rev-vdW-DF2 + harmonic transition-state theory gives near-surface N migration away from the bulk at stepped Ir(211) (1.4 N nm⁻², initial state: lowest-energy site 2.15–4.3 Å deep, final state: lowest-energy site ≤ 2.15 Å deep) a log₁₀(k/s⁻¹) at 200 °C of -4.8, a log₁₀(k/s⁻¹) at 300 °C of -1.6 and a log₁₀(k/s⁻¹) at 400 °C of 0.6.

PBEsol on HSE06 geometries predicts that a Fe interstitial defect in alpha-aluminium oxide (charge +3, spin 1/2, about Ci symmetry, nucleus: Al with 6 O at 1.80 to 2.10 Å, 2.85 Å from the atom with the most spin, mean of 2 alike, the lower in isotropic coupling's size of 2 such) has a quadrupole coupling constant C_Q(²⁷Al) of -2.87 MHz and a site spin magnetisation (Voronoi-cell integration) of 0.001 electrons.